{"formula": "Cd3HgS3Se", "sg": "#160", "xc": "DFT (LDA)", "calculated band-gap energy [eV]": 0.31}
{"formula": "GaMgO4Y", "sg": "#74", "case": "at the lattice parameters of MgScGaO4", "xc": "HISS", "calculated band-gap energy [eV]": 5.95}